## Mo₂ErO₇ [I4/mmm]
r2SCAN results
ΔHf: -2.5 eV per atom

## Ni₂MgB₂ [Cmmm]
r2SCAN results
ΔHf: -0.2 eV per atom